First-principles data

tetragonal Cu-Mg compound CuMg₅ (P4/mmm) was studied in optB88-vdW (remark: doubtful), where its D(E) averaged from about 0.2 eV below to about 0.2 eV above E_F equals 0.377 states/eV per atom.

Within SCAN+rVV10, orthorhombic Mg-Zr-Pt-Ga compound MgZrPt₄Ga₂ (Amm2) (+2% (001) biaxial strain) is found to have a D(E) averaged from about 0.2 eV below to about 0.2 eV above E_F of 0.340 states/eV per atom.